[r2SCAN+SOC] Hf2W2C3 [R-3m], chlorine on the carbon site (next to 3 Hf and 3 W), site fraction 1/12 (remark: doubtful: it includes the strain energy of another functional's geometry): energy of substitution = 2.9 eV
[DFT-PBEsol] InAlPSb [P-4m2], sulfur on the phosphorus site (next to 4 Al), site fraction 1/8: energy of substitution = -0.1 eV